Computed values

MnPdF4 (P-42_1m) by r2SCAN+U fit to orders, Monte Carlo => Néel temperature by the fit to orders 163 K
BaFe2O4 (Ama2), transition: Néel by r2SCAN+U+rVV10 fit to orders, Monte Carlo => Néel temperature by the fit to orders 809 K [experiment: BaFe2O4 (Cmc21): Néel temperature = 900 K]
RbMnBr3 (Pm-3m) by r2SCAN+U+rVV10 fit to orders, Monte Carlo => Néel temperature by the fit to orders 79 K [experiment: RbMnBr3 (CsNiCl3 type, P63/mmc): Néel temperature = 8.8 K]
Ba2Mn2CuAlP4 (Pccm), transition: Néel by r2SCAN fit to orders, Monte Carlo => Néel temperature by the fit to orders 244 K
Cs2MnCl5 (P4/mmm) by r2SCAN+U+rVV10 fit to orders, Monte Carlo => Néel temperature by the fit to orders 57 K
Cr2O3 (R-3c), transition: Néel by r2SCAN+U fit to orders, Monte Carlo => Néel temperature by the fit to orders 202 K [experiment: Néel temperature = 311 K (powder, magnetic resonance)]
RbNiFeF6 (Pmmm) by r2SCAN+U fit to orders, Monte Carlo => Néel temperature by the fit to orders 265 K
KCoF4 (Cmcm), transition: Néel by r2SCAN+U fit to orders, Monte Carlo => Néel temperature by the fit to orders 196 K
SrVHO2 (P4/mmm), transition: Néel by r2SCAN fit to orders, Monte Carlo => Néel temperature by the fit to orders 427 K [experiment: Néel temperature = 378 K]
MnPt3O6 (Cmmm), transition: Néel by r2SCAN+U fit to orders, Monte Carlo => Néel temperature by the fit to orders 25 K
K2NiF4 (I4/mmm) by r2SCAN+U fit to orders, Monte Carlo => Néel temperature by the fit to orders 79 K [experiment: Néel temperature = 97 K (K2NiF4 type)]
Ba2Mn2O5 (C2), transition: Néel by r2SCAN fit to orders, Monte Carlo => Néel temperature by the fit to orders 165 K
V4HO5 (C2), transition: Néel by r2SCAN+U fit to orders, Monte Carlo => Néel temperature by the fit to orders 371 K
RbMn2CuAs2 (I4/mmm), transition: Néel by r2SCAN+rVV10 fit to orders, Monte Carlo => Néel temperature by the fit to orders 693 K
ε-FeO(OH), transition: Néel by r2SCAN+U fit to orders, Monte Carlo => Néel temperature by the fit to orders 465 K [experiment: FeO(OH) (goethite, Pnma): Néel temperature = 400 K (approximate value)]
RbAgNi2F6 (Fm-3m) by r2SCAN+U fit to orders, Monte Carlo => Néel temperature by the fit to orders 189 K